Calculated properties

| Formula | System | Functional | Remark | Initial-state Ga 2p binding-energy shift from the perfect crystal (mean over 4 atoms 3.5 Å from the defect's centre) [eV] | Initial-state Ga 2p binding-energy shift from the perfect crystal (mean over 2 atoms 5.3 Å from the defect's centre) [eV] | Initial-state Ga 2p binding-energy shift from the perfect crystal (one atom 6.0 Å from the defect's centre) [eV] |
|---|---|---|---|---|---|---|
| GaAs | pair made of Mg incorporated on the Ga sublattice and Si incorporated on the Ga sublattice, charge state 0 | DFT-r2SCAN | such values missed their lab check, which had only other elements; one k-point can split like atoms by about 0.3 eV | 0.03 | 0.15 | 0.10 |